ZrGe (Pnma), (100) surface, 3.5 Å film; DFT-LDA; work function: 3.46 eV
Pt1 Si1 Zr1(001) surface (Pnma), 11.3 Å film; DFT-LDA; work function: 3.77 eV
karelianite (V2O3), (0001) slab, 9.5 Å film; GGA-PBEsol; work function: 3.29 eV; vs experiment: V2O3 (R-3c): work function = 4.9 eV (average for clean surface)
Be3 O4 Zn1(010) surface (Amm2), 10.2 Å film; GGA-PBE; work function: 4.59 eV
N1 Ta1, (11-20)-oriented film, about 7 Å thick, with W for the outermost Ta; r2SCAN meta-GGA; work function: 4.90 eV
Nb1 S2 Se2 W1, nanosheet; GGA-PBEsol (remark: doubtful); work function: 5.78 eV
Mo2 Si6 Ti1(001) surface (C222), 19.5 Å film; GGA-PBE; work function: 4.30 eV
As1 Br1 Mo1 (R3m), nanosheet, 2 layers; DFT-LDA (remark: doubtful); work function: 5.91 eV
H1 Nb1, (001)-oriented film, about 8 Å thick, with Cl for the outermost H; optB88-vdW; work function: 4.24 eV
CaF2-type PtGa2(110) surface, 6.3 Å film; GGA-PBEsol; work function: 4.66 eV
Ge1 Si5 W3(100) surface (Fmm2), 6.8 Å film; GGA-PBEsol; work function: 4.43 eV
WMoN2 (P3m1), (11-20) surface, 7.3 Å film; GGA-PBEsol; work function: 4.25 eV
SrMn2As2 (P-3m1), (11-20) surface, 4.0 Å film; r2SCAN meta-GGA (remark: not the ground state); work function: 3.18 eV
delta′-Ti2N(001) surface (I41/amd), 6.6 Å film; r2SCAN meta-GGA; work function: 3.59 eV
In1 Mo3 Se3(0001) surface (P63/m), 4.5 Å film; r2SCAN meta-GGA; work function: 4.62 eV
Pt2 Si1(10-10) surface (P-62m), 11.2 Å film; GGA-PBEsol; work function: 5.20 eV; vs experiment: Pt2 Si1 (I4/mmm): work function = 5.6 eV